Simulation summary

formula; space group; method; high-frequency dielectric constant ε_∞ (r2SCAN); experiment
sodium lutetium tungsten oxide NaLuW2O8; P-3m1; r²SCAN; 3.00; -
CsCl-type RbCl; -; r²SCAN; 2.58; RbCl (Fm-3m): electronic permittivity 2.18 (square of refractive index)
GaSeBr; P21/c; r²SCAN; 4.82; -
sodium copper aluminum phosphide Na2CuAlP2; Ibam; r²SCAN; 7.72; -
sodium lithium rhenium oxide Na3LiRe4O16; P-1; r²SCAN; 2.42; -
Ge2SeS; Pmn21; r²SCAN; 11.73; -
lithium cadmium aluminum sulfide LiCd2AlS4; I-4; r²SCAN; 4.70; -
LiLaB2O5; C2221; r²SCAN; 3.14; -